DFT results

r2SCAN gives Ti on the Zr site (Ti_Zr) in Heusler ZrCo2Al (1 in 8) a density of states within about 0.4 eV of the Fermi energy of 0.415 states/eV per atom, an electron spin polarization in an energy window around E_F of 61.89 %, a cell spin magnetic moment of 8.001 μB and a maximum site-projected spin moment of 0.816 μB.

r2SCAN+SOC gives a neutral vacancy on the Sn sublattice (V_Sn) in SnSi5CGe5 (Pmm2) (48-atom cell) a density of states within about 0.4 eV of the Fermi energy of 0.100 states/eV per atom.

r2SCAN gives Li on the Zn site (Li_Zn) (site 1 of 3) in EuZn11 (I4_1/amd) (1 in 22) a density of states within about 0.4 eV of the Fermi energy of 0.626 states/eV per atom, an electron spin polarization in an energy window around E_F of 68.72 %, a cell spin magnetic moment of 14.02 μB and a maximum site-projected spin moment of 6.878 μB.

HSE06 predicts that Zn substituting for Ga in SrGaSi (P-6m2) (1 in 8) has a density of states within about 0.4 eV of the Fermi energy of 0.288 states/eV per atom.

r2SCAN gives Pt4Pd7Ni (P-3m1) a density of states within about 0.4 eV of the Fermi energy of 1.272 states/eV per atom, an electron spin polarization in an energy window around E_F of -10.93 % and a maximum site-projected spin moment of 1.123 μB.

PBEsol gives a neutral Ca-on-La antisite defect (Ca_La) in CaLa2Cu2Al7 (C2/m) (36-atom cell) a density of states within about 0.4 eV of the Fermi energy of 0.428 states/eV per atom.

HSEsol predicts that Co3Si (P6_3/mmc) has a density of states within about 0.4 eV of the Fermi energy of 0.504 states/eV per atom.

HSE06 gives a neutral Cu vacancy (site 1 of 3) in ScCu9In2 (C2/m) (36-atom cell) a density of states within about 0.4 eV of the Fermi energy of 0.392 states/eV per atom.

HSE06 predicts that Ge substituting for Si in YCuSi (P63/mmc) (1 in 8) has a density of states within about 0.4 eV of the Fermi energy of 0.258 states/eV per atom.

LDA gives Te substituting for Bi (site 3 of 3) in Y4SbBi3 (P2/c) (8.33% Te) (remark: doubtful) a density of states within about 0.4 eV of the Fermi energy of 0.194 states/eV per atom.

v2-sregTM predicts that Zr on the Ta site (Zr_Ta) in TaB (Cmcm) (1 in 14) has a density of states within about 0.4 eV of the Fermi energy of 0.194 states/eV per atom.

r2SCAN-L gives a neutral vacancy on the Sr sublattice (V_Sr) (14-fold site) in Sr5Al6 (P-6m2) (33-atom cell) a density of states within about 0.4 eV of the Fermi energy of 0.638 states/eV per atom.

LDA predicts that a neutral vacancy on the Ag sublattice (V_Ag) (14-fold site) in Mg4Ag3Ge (R-3m) (32-atom cell) has a density of states within about 0.4 eV of the Fermi energy of 0.281 states/eV per atom.

PBEsol gives Mo substituting for V in VRuRhZn (F-43m) (1 in 8) a density of states within about 0.4 eV of the Fermi energy of 0.668 states/eV per atom.

PBEsol gives Na on the Sr site (Na_Sr) in Sr2RuAlO6 (Fm-3m) (1 in 8) (remark: not the ground state) a density of states within about 0.4 eV of the Fermi energy of 0.409 states/eV per atom, an electron spin polarization in an energy window around E_F of 9.48 %, a cell spin magnetic moment of 6.939 μB and a maximum site-projected spin moment of 1.076 μB.

HSE06 predicts that a neutral Cu-on-In antisite defect (Cu_In) in MgCuIn4 (I4/mcm) (24-atom cell) has a density of states within about 0.4 eV of the Fermi energy of 0.304 states/eV per atom.